Q: What does r2SCAN give for MnIrP in Pnma?
A: The volume per atom is 13.7 Å³ per atom.

Q: What does r2SCAN give for BaMn4FeGe3 in P4/mmm?
A: The G-modulus is 42 GPa and the Young's modulus E is 102 GPa.

Q: What does HSE06 give for ZnSnSbP in Cc?
A: The computed min. direct gap is 0.93 eV and the computed Eg^SOC is 0.85 eV.

As measured, IrSbTe (P213) has a density of 11.2 g/cm³ (pyrite type, 298 K, ordered, X-ray density).
Q: What does r²SCAN+rVV10 give for IrSbTe in P213?
A: The density is 11.04 g cm⁻³, the energy above the convex hull of competing phases is -99 meV/atom and the crystal binding energy relative to isolated atoms is 4.74 eV atom⁻¹.

Task: estimate the r²SCAN+rVV10 result for Ta8SnBi in P4mm.
Answer: density 14.71 g cm⁻³, energy above the convex hull of competing phases 123 meV/atom, crystal binding energy relative to isolated atoms 7.23 eV atom⁻¹ and D(EF) 0.87 per eV per atom

Q: What does r²SCAN, against HSE06's band edges give for Zr at the Nb position in Cu15TaNb4S20 in P-42m?
A: The depth of the deepest CTL from the closest band edge is 0.18 eV, the acceptor level above the VBM is 0.18 eV, the classical energy barrier to non-radiative capture at the defect is 106.21 eV and the peak position of the acceptor luminescence band is 2.45 eV.

Task: estimate the r²SCAN+rVV10 result for B5C6N5 in Cm.
Answer: density 2.30 g cm⁻³, energy above the convex hull of competing phases 47 meV/atom and crystal binding energy relative to isolated atoms 7.19 eV atom⁻¹

Q: What does derived from HSE06, and from the study of doping limits (r²SCAN+rVV10, against HSE06's band edges) give for Li10ZnGeSi4Te4Se12 in C2?
A: The width of the Fermi-level window between the doping limits is 0.48 eV.